a-InGaZnO₄, In atom (neighbours O at 2.05, 2.09, 2.36 and 2.43 Å; H at 1.69 Å; nearest metal Ga at 3.12 Å; 1.69 Å from the defect) at an O vacancy holding two H (charge 0; as two H on metals; the missing O was bonded to 2 In and 1 Ga; nearest metals In at 2.0 Å, Ga at 2.0 Å, In at 2.9 Å, Ga at 3.6 Å and Ga at 3.9 Å) by r2SCAN ΔSCF (remark: not checked against measurements; a learned potential made the glass; includes a lasting rearrangement of the glass) => core-electron binding energy shift ΔCEBE of In 3d from the In mean in the defect-free film -0.22 eV